HSE06 on r2SCAN geometries run on heavily sulfur-doped germanium (Fd-3m, 3.12% of sites substituted, 1.4×10²¹ cm⁻³), periodic charge-neutral doping, pristine r2SCAN lattice constants, SOC not included, using the L-valley conduction band edge (remark: not checked against measurements; its carriers are neither clearly free nor bound) finished: energy separation of the Γ valley from the lowest conduction band minimum in the undoped crystal = -0.047 eV, position of the conduction band's Δ minimum (k = 0.81 ΓX) with respect to E_c before doping = 0.323 eV